At the HSE12 level, Ni_P in chalcopyrite-type CuPN2 (sublattice concentration 1/8) (remark: doubtful: the moment doesn't fit the electron count, so bands are partly filled on this k-mesh) shows a calculated largest energy gap near the Fermi level of 1.392 eV, a calculated E_LUMO − E_HOMO of 0.000 eV, a cell spin magnetic moment of 2.5 μB and a maximum spin magnetic moment on a single atom of 1.748 μB.
According to r2SCAN, a (11-20)-oriented Sc2Te3 surface (R-3) (14.1 Å thick layer) has a surface energy γ of 0.55 J/m2.
At the HSE06 level, Cd_Ga in GaNi2La2 (C2/c) (sublattice concentration 1/6) shows a DOS within ~0.4 eV of E_F of 0.531 states/eV per atom.
At the HSE12 level, Hf substituting for Ta in Ta (Im-3m) (1 in 32) shows a DOS within ~0.4 eV of E_F of 1.003 states/eV per atom.
At the MACE-MPA-0 (machine-learned potential) level, a neutral O vacancy (site 3 of 6) in Cd3InAlO6 (R3m) (33-atom cell, from the pure elements) shows a formation enthalpy of 2.69 eV.
According to r2SCAN, Ba3AsPO2Se6 (P3m1) (remark: doubtful: the cell and its end members may not have kept one structure) has a ΔE_mix vs. P-3m1 Ba3P2O2Se6 and P-3m1 Ba3As2O2Se6 of 1.578 meV atom⁻¹.
At the r2SCAN+SOC level, a (11-20)-oriented SnGa2Au2Sr surface (P-3m1) (4.5 Å thick layer) (remark: doubtful: it includes the strain energy of another functional's geometry) shows a surface energy γ of 0.63 J/m2.
At the LDA+U level, a (100)-oriented ordered Sr0.5Ca0.5TiO3 surface (I-42m) (5.4 Å thick layer) shows a calculated band gap of 3.46 eV.
At the vdW-DF-cx level, N_i^{0} in GaScCa (P4/nmm) (24-atom supercell) shows a DOS within ~0.4 eV of E_F of 0.700 states/eV per atom.
At the LDA level, a (100)-oriented Mn2CrSrF8 surface (Cmmm) (10.5 Å thick layer) (remark: not the ground state) shows a WF of 4.09 eV.
At the AM05 level, Hg substituting for Ga in TlSe-type InGaSe2 (I4/mcm) (1 in 8) shows a DOS within ~0.4 eV of E_F of 0.226 states/eV per atom.
At the r2SCAN level, V_O^{0} (next to 2 Ru) in RuTiSr3O7 (I4mm) (48-atom supercell) shows a cell spin magnetic moment of 8 μB and a maximum spin magnetic moment on a single atom of 1.596 μB.
At the HSE06 level, AgAl8 (I4/mmm) shows a DOS within ~0.2 eV of E_F of 0.287 states/eV per atom.
According to r2SCAN, the (311) surface of L12 Fe3Pt (Pm-3m) (4.4 Å film) has a net magnetization of 2.44 μB/atom.
At the PBEsol level, MoRu7Co2 (Cm) shows a DOS within ~0.4 eV of E_F of 1.034 states/eV per atom.
According to HSE06, V2CoS4 (C2/m) has an atomic volume of 14.1 Å3/atom.